Within DFT-PBE, alpha-W2C in P-3m1 is found to have a DOS within ~0.2 eV of E<sub>F</sub> of 0.470 states/eV per atom and a mean carrier speed at the Fermi energy of 6.880 10⁵ m/s.